Simulation summary

Calculations on orthorhombic Nb6PbS16 [Amm2] with r²SCAN+SOC yield a density of states within about 0.4 eV of the Fermi level of 0.296 states/eV per atom. Calculations on Cs5AuO2Te [P4/mmm] with LDA (remark: doubtful: it includes the strain energy of another functional's geometry) yield a formation energy of -1.15 eV/atom. With SevenNet-0 (machine-learned potential), we obtain for orthorhombic Al4NiCoRu2 [Immm] a formation energy of -0.69 eV/atom. Calculations on monoclinic Hg2Zn3MgTe6 [C2] (+1.6% biaxial strain in the (001) plane, other dimensions held) with HSE06 yield a computed band gap of 1.32 eV. With MACE-MPA-0+D3(BJ) (machine-learned potential), we obtain for trigonal CuScP2Se6 [P-31c] a lowest optical phonon at the zone centre (negative if imaginary) of -45.33 cm⁻¹. Calculations on Y5Ti3N8 [R-3m] with r2SCAN yield a formation energy of -1.82 eV/atom. With SG4, we obtain for tetragonal VHf8 [I4/mmm] (on the lattice of Ta8V) a computed band gap of 0.00 eV. When IrTi (phase not stated) is measured, the band gap is 0 eV (a metal, no gap). Calculations on cubic IrTi [Pm-3m] with r2SCAN yield a computed band gap of 0.00 eV.